First-principles data

β-Bi2Mo2O9 by r2SCAN+D4 (remark: the highest of several in any direction) -> ν_LO(Γ) 927 1/cm